First-principles data

The (110) surface of AgIn4 (I4/m) (9.8 Å film) was studied in r²SCAN (remark: doubtful: the k-mesh, or the interpolation on it, may be too coarse), where its DOS near EF (about ±0.2 eV) equals 0.410 states/eV per atom.
Within HSE, the (100) face of CaRu₂As₂ (I4/mmm) (8.3 Å film) is found to have a DOS near EF (about ±0.2 eV) of 0.290 states/eV per atom.
The (11-20) face of La₆RhCo (R-3) (10.1 Å film) was studied in HSE, where its DOS near EF (about ±0.2 eV) equals 0.876 states/eV per atom.
Within SG4, the (100) face of BaMgPtGe₂ (I-4m2) (4.4 Å film) (remark: doubtful) is found to have a DOS near EF (about ±0.2 eV) of 0.509 states/eV per atom.
The (100) surface of LaNb2Al4 (I4/mmm) (7.0 Å film) was studied in HSE, where its DOS near EF (about ±0.2 eV) equals 0.494 states/eV per atom.
The (010) face of FePdSb₄ (P2₁/c) (6.4 Å film) was studied in WC (remark: doubtful: the cells may differ in a second way, such as a distortion that only some of them made, so their differences needn't come from the stated change), where its DOS near EF (about ±0.2 eV) equals 0.600 states/eV per atom.
The (0001) surface of Mg3La (P63/mmc) (10.5 Å film) was studied in sX-LDA (remark: doubtful), where its DOS near EF (about ±0.2 eV) equals 0.816 states/eV per atom.
Within HSE, the (100) face of V₈Mo (I4/mmm) (4.5 Å film) is found to have a DOS near EF (about ±0.2 eV) of 0.655 states/eV per atom.
Within HSE, a (10-10) film of MgIn2As2 (about 10 Å thick (on the ordered crystal's own axes), with Ga for the outermost In) (remark: doubtful) is found to have a DOS near EF (about ±0.2 eV) of 0.462 states/eV per atom.
Within HSE, a (110) thin film of ScAuAg (about 7 Å thick, with Cu for the outermost Ag) is found to have a DOS near EF (about ±0.2 eV) of 0.514 states/eV per atom.
Within GGA-PBEsol, the (100) face of Nb₈Ir (I4/mmm) (4.8 Å film) is found to have a DOS near EF (about ±0.2 eV) of 1.065 states/eV per atom.
The (001) face of LaRhGe (C2/m) (5.2 Å film) was studied in r2SCAN+SOC, where its DOS near EF (about ±0.2 eV) equals 0.762 states/eV per atom.
The (001) face of SrCaAg (C2/m) (7.2 Å film) was studied in r²SCAN, where its DOS near EF (about ±0.2 eV) equals 0.928 states/eV per atom.
The (100) face of V₂WCr₃ (Cmmm) (4.1 Å film) was studied in HSE, where its DOS near EF (about ±0.2 eV) equals 0.827 states/eV per atom.
LaRuGe (P4/nmm) was studied in OFR2, where its DOS near EF (about ±0.2 eV) equals 0.781 states/eV per atom.
The (010) surface of Cu2I3 (Cc) (18.4 Å film) was studied in r²SCAN, where its DOS near EF (about ±0.2 eV) equals 0.958 states/eV per atom.